Computed values

With r2SCAN+rVV10//rev-vdW-DF2, we obtain for H–I bond scission in adsorbed HI to give adatoms on chlorine-precovered Ru(0001) (6.9 Cl atoms/nm²) (slab cell with a surface area of 1.02 nm²) (remark: the same calculation in rev-vdW-DF2 missed its lab check on clean surfaces' barriers; any barrier to entering the layer is left out) an E_TS relative to the gas-phase reactant of -0.21 eV.

With DFT (r2SCAN), we obtain for a Ga atom (bonded to 5 O; 2.83 Å from the defect) at interstitial H (charge +1; as a hydroxyl; nearest metals Ga at 2.4 Å, In at 2.5 Å, Ga at 2.5 Å, Ga at 2.8 Å and Ga at 3.0 Å) in amorphous In-Ga-Zn oxide (In:Ga:Zn = 2:3:1) (remark: not checked against measurements; a learned potential made the glass; includes a lasting rearrangement of the glass; without the cell's charged background, about 0.2 eV higher per unit of positive charge; with the core hole its sign may differ) a Ga 1s binding energy shift in the initial-state approximation, relative to the Ga mean in the pristine film of -0.21 eV and an initial-state gallium 1s core-electron binding energy minus that of the same atom without the defect of -0.13 eV.

Calculations on Cl atom loss from gaseous Nb(SiH3)Cl4 to form Nb(SiH3)Cl3 with CCSD(T)//ωB97X-D3(BJ) (remark: not checked against measurements) yield a bond cleavage energy at 0 K of 3.34 eV.

With ωB97M-V//r2SCAN+rVV10, we obtain for the ligand transfer F* + SnCl4 → Cl* + SnFCl3, which hands Cl to a top Ga atom (originally bonded to 3 F and 2 O) on fluorinated β-Ga2O3(010), with 11.6 F per nm² (1.37 nm² cell) (remark: not checked against measurements; the surface is metastable, as it has a lower form) a relative energy of the most stable bound configuration found, referenced to the separated reactants of -1.80 eV and a ΔE from the most strongly bound state found to the isolated products of 1.77 eV.

With r2SCAN+rVV10, we obtain for a single Cr adatom on Al(110) (remark: this method missed its lab check on metal adatoms; one such structure, met by chance) an adsorption energy relative to the gas-phase atom after incorporation into or restructuring of the surface of -3.581 eV.

Calculations on a surface C atom (bonded to H and 3 Si; level with the adsorbate-free surface's top heavy atom) beside reacted HCl (split into Cl (on Si) and H (on C)) on 4H-SiC (11-20), clean (areal coverage of 0.93 per square nanometer) with r2SCAN ΔSCF on r2SCAN+rVV10 geometries (remark: other products may be lower) yield a C 1s BE (vs. E_vac of the adsorbate-free surface, one-point calibration to experiment) of 288.81 eV, a C 1s BE shift from the substrate signal of 1.00 eV, an initial-state contribution to the C 1s core-level shift relative to the substrate peak of 0.74 eV and a final-state component of the C 1s CLS (referenced to the substrate line) of 0.26 eV.

Calculations on the hydrogen–scandium complex (H_i–Sc_Hf) in ordered Hf0.5Zr0.5O2 (Pc, No. 7) (M_tot = 0 μ_B at q = 0, M_tot = 1 μ_B at q = -1) with HSE06 + one-dimensional multiphonon theory (remark: one charge is never the lowest (negative U); from an extrapolated curve; such values missed their lab check badly, and real capture can be far faster) yield an electron-capture cross section of the 0 charge state at room temperature, direct multiphonon process of 3.4e-16 cm², an electron-capture cross section of the 0 charge state at 150 K, direct multiphonon process of 9e-17 cm², an electron-capture cross section of the 0 charge state at 450 K, direct multiphonon process of 7.8e-16 cm², a C_n (300 K, direct multiphonon capture, defect charge q = 0 before capture) of 2.9e-09 cm³/s and a thermal activation energy of σ_n near 300 K, electron capture at q = 0 of 0.06 eV.

With RPBE//rev-vdW-DF2, we obtain for further Si atom added to Rh(211) with an existing Si coverage of 4.5 atoms nm⁻² (slab cell with a surface area of 1.78 nm²) (remark: the same calculation in rev-vdW-DF2 missed its lab check on clean surfaces; the clean surface's cell may differ in width) a weakening of adsorption relative to the clean surface (positive if weaker) of 0.64 eV.